Simulation summary

With r2SCAN, we obtain for monoclinic Nb2S5 (C2/c, #15) an orientationally averaged effective hole mass (harmonic average) of 0.550 m_0.

With optB88-vdW, we obtain for monoclinic BiGa2Mg4N8Sb (Pm, #6) (remark: doubtful) an orientationally averaged effective hole mass (harmonic average) of 1.600 m_0.

With GLLB-SC, we obtain for monoclinic Ga6P5Sb (Cm, #8) an orientationally averaged effective hole mass (harmonic average) of 0.214 m_0.

Calculations on tetragonal Al2BaIn2SrTe8 (P422, #89) with PBEsol yield an orientationally averaged effective hole mass (harmonic average) of 0.620 m_0 and a mixing energy relative to BaInAlTe4 and SrInAlTe4 in the P4/nbm structure of 0.475 meV per atom.